Computed values

TASK predicts that a C vacancy near the interface of SiO2 on 4H-SiC(1-100) (2.0 Å into the 4H-SiC from interface 1, at a site bonded to 4 Si) (remark: one site in one model; shallow levels aren't counted; the defect moves or rebonds away from this site; includes a wider rearrangement of the stack) has a stable charge state in the p-type limit (EF at the top of the 4H-SiC valence band) of 2 e and a stable charge state at the CBM of 4H-SiC of -2 e.